Calculated properties

[r²SCAN] indium gallium aluminum oxide InGaAl2O6 in Cm, shear strain of +0.75% between the [001] and [010] directions (remark: doubtful): mh* (harmonic average over directions) = 4.250 mₑ
[PET-OMat-S+D3(BJ) (machine-learned potential)] LaScAl2O6 in Imm2, +3% biaxial strain in the (010) plane: volume per atom = 10.7 Å3/atom
[PET-OMAD-S (machine-learned potential)] Cd2GeSiN4 in P2_1 (remark: without LO-TO splitting): highest optical phonon frequency at Γ = 892 cm⁻¹
[r²SCAN] gallium antimonide GaSb (remark: doubtful): calculated band-gap energy = 0.39 eV [lab value: band gap = 0.73 eV (zinc blende, 300 K, direct)]